Simulation summary

| Formula | Space group | expt. | Functional | Formation energy [eV per atom] |
|---|---|---|---|---|
| PbSe (lead monoselenide) | I4/mmm | PbSe (Fm-3m): formation enthalpy = -102.93 kJ/mol | DFT-LDA | -0.52 |